{"formula": "otherwise bare Si0.5Ge0.5(001)-2×1 surface, biaxially strained by −2.0% to match the in-plane lattice of Si", "case": "reaction BCl* → B* + Cl* (decomposition of an adsorbed fragment; the group's Cl moves to a surface Si atom that is two bonds from its site) bridging the two atoms of one dimer (Si and Si), 2.36 nm² supercell", "xc": "RPBE//r2SCAN+rVV10", "remark": "not checked against measurements; one random arrangement of the alloy", "reaction energy ΔE [eV]": 0.48}
{"formula": "Mo-O bond breaking by F⁻(aq) in MoO3 modeled as a MoO2(OH)-OMoO2OH cluster", "case": "2 additional explicit waters, etchant concentration 1 mol/L, via initial coordination of the entering group to the metal", "xc": "PBE0-D3(BJ)/SMD//B3LYP-D4", "remark": "this method missed its lab check; the change with temperature is unreliable; the metal has fewer neighbors than in many solids, so may react far more easily than its film; the metal may hold too few waters; ωB97M-V's barriers on metals are below measured ones; forms with a further bridge, which can be much lower, were left out", "log10(k_Eyring/s⁻¹) per bond at 80 °C with 1 mol/L etchant": 8.6}
{"formula": "SiH4(ads) → SiH3(ads) + H(ads) on Me-amd-precovered (2.5 nm⁻²) Rh(111)", "case": "1.57 nm² cell, Me-amd: N,N'-dimethylacetamidinate", "xc": "optB88-vdW//rev-vdW-DF2", "remark": "the same calculation in rev-vdW-DF2 missed its lab check on clean surfaces' barriers; a bond is so stretched that an adsorbate may be little more than its pieces; the path may rise further; only an estimate, as no saddle converged", "E_TS − E(separately adsorbed products) [eV]": 2.43}
{"formula": "InGaZnO4 (amorphous, surface OH: 6.9 nm⁻²)", "case": "band of the antisymmetric Al-C stretch of CH3 bonded to Al (mixed with the skeletal bend at Al bonded to two C and two O; one mode per cell) at the reacting site after the step O-H* + AlMe3 → O-AlMe2* + CH4, 1.2 nm² surface cell", "xc": "r2SCAN+rVV10", "remark": "such values missed their lab check in r2SCAN+rVV10; one small patch, and a learned potential made the glass; the product may have lower forms", "harmonic wavenumber [1/cm]": 681}
{"formula": "amorphous indium gallium oxide with an atomic In:Ga ratio of 2:1", "case": "O atom (bonded to 2 In and 2 Ga at 1.93 to 2.46 Å), quenched sample no. 6, free of defects", "xc": "r2SCAN with semicore states", "remark": "such values missed their lab check; a learned potential made the glass", "C_Q (e²qQ/h) of ¹⁷O [MHz]": -4.42}
{"formula": "SnCl2 + SiH2Cl2 → SnHCl + SiHCl3 (gas-phase ligand exchange)", "xc": "transition-state theory with Eckart tunneling on ωB97M-V//ωB97X-D3(BJ)", "remark": "not checked against measurements", "log10 of the reaction efficiency k/k_coll at 100 °C in the high-pressure limit": -14.6, "log10 of the reaction efficiency k/k_coll at 200 °C in the high-pressure limit": -12.7, "log10 of the reaction efficiency k/k_coll at 300 °C in the high-pressure limit": -11.4, "log10 of the reaction efficiency k/k_coll at 400 °C in the high-pressure limit": -10.5}
{"formula": "hydroxylated monoclinic HfO2(-111), with 2.3 terminal OH and 2.3 bridging OH per nm²", "case": "surface Hf atom (bonded to 6 O, and to O of the adsorbate; 1.9 Å below the adsorbate-free surface's top heavy atom) beside the adsorbed product of the step O-Ta(NMe2)4* + H2O → O-Ta(NMe2)3(OH)* + HNMe2 (earlier: Ta(NMe2)5 binds at O-H and loses NMe2 as HNMe2), coverage 0.76 per nm²", "xc": "HSE06 ΔSCF on r2SCAN+rVV10 geometries", "remark": "its lab check passed, but had no case like this; the product may have lower forms; less sure for a transition metal in a compound", "Hf 4f7/2 relative binding energy (substrate line set to zero) [eV]": 0.00}
{"formula": "1L CuInP2Se6 (CuInP2S6 prototype)", "case": "at -4% biaxial strain, relaxed from a polar start, dipole pointing down", "xc": "DFT (LDA)", "remark": "not checked against measurements; it has no polar well", "valence band edge E_v relative to the vacuum above the top surface [eV]": -4.911, "CB edge position vs. top vacuum level [eV]": -4.175}
{"formula": "a-In–Ga–Zn–O with cation ratio In:Ga:Zn = 2:3:1", "case": "O atom (bonded to 1 In and 2 Ga at 1.83 to 2.10 Å), quenched sample no. 4, free of defects", "xc": "LAK on r2SCAN geometries", "remark": "such values missed their lab check; a learned potential made the glass", "C_Q (e²qQ/h) of ¹⁷O [MHz]": 5.14}
{"formula": "amorphous In-Ga-Zn oxide (In:Ga:Zn = 1:4:1)", "case": "Ga atom (bonded to 5 O at 1.84 to 2.05 Å), defect-free, quenched sample 6", "xc": "LAK on r2SCAN geometries", "remark": "such values missed their lab check; a learned potential made the glass", "⁷¹Ga C_Q [MHz]": -11.3}
{"formula": "bond scission in adsorbed CH3CH2CHC yielding CH3CHCHC* + H* on the Si/Ti-terminated (131) plane of the C54 polymorph of TiSi2 (Miller indices for a < b < c)", "xc": "optB88-vdW//rev-vdW-DF2", "remark": "not checked against measurements", "ΔE_rxn (species adsorbed separately) [eV]": 0.05}
{"formula": "Ta interstitial in a-Ta40W35Si25", "case": "relaxation started from the biggest holes in the network, averaged over sites", "xc": "DFT-r2SCAN", "remark": "a learned potential made the glass", "Bader charge of Ta at its equilibrium site [e]": 0.38, "volume assigned to tantalum at rest by Bader partitioning of the charge density [Å3]": 15.8, "on-site magnetic moment of tantalum in its relaxed configuration [μ_B]": 0, "shortest Ta–X distance (X = any atom), relaxed geometry [Å]": 2.50}
{"formula": "a 2-atom In cluster on α-cristobalite SiO2(101) with 2.4 OSiMe3 and 2.4 OH per nm²", "case": "lowest form found, unreacted with the surface", "xc": "HSE06+D3(BJ)//r2SCAN+rVV10", "remark": "the same calculation in r2SCAN+rVV10 missed its lab check; may include a change of the surface itself; an atom lies within the surface; the flat form isn't level", "E_b = (E_slab + n E_atom − E_cluster/slab)/n [eV]": 1.13}
{"formula": "nickel cluster (n = 6) on a bare RuO2(110) substrate", "case": "minimum-energy surface-parallel geometry", "xc": "DFT-PBEsol", "remark": "the slab's magnetism may be an artefact", "closest Ni···Ni contact within the cluster [Å]": 2.31, "min. distance to a surface oxygen atom [Å]": 1.83, "net Bader charge of the cluster [e]": 2.18, "cluster net spin magnetic moment from Hirshfeld analysis [μ_B]": 4.0, "adhesion energy from a single-point free-cluster reference at the supported geometry (positive if bound) [eV]": 11.99}
{"formula": "Si–N bond cleavage by aqueous OH⁻ in the silicon nitride cluster model Si(NH2)2F-NHSiH3", "case": "microsolvated by 6 extra waters, 1 mol/L etchant, associative route", "xc": "PBE0-D3(BJ)/SMD//B3LYP-D4", "remark": "this method missed its lab check; in ωB97M-V/SMD it lies below a neighboring minimum, so is no barrier from that side", "G(TS3, Si-N breaking + H transfer) − G(separated reactants) at 25 °C [kJ mol⁻¹]": 9.5}
{"formula": "(110) facet of NiF2", "case": "reaction Ni* + 2 F* + 2 Zn(C2H5)2(g) → Ni vacancy + Ni(C2H5)2(g) + 2 ZnF(C2H5)(g) at a top Ni atom (originally bonded to 5 F), 1.20 nm² supercell", "xc": "RPBE//r2SCAN+rVV10", "remark": "r2SCAN+rVV10 missed its lab check on which materials etch", "overall reaction energy per atom removed [eV]": 1.85}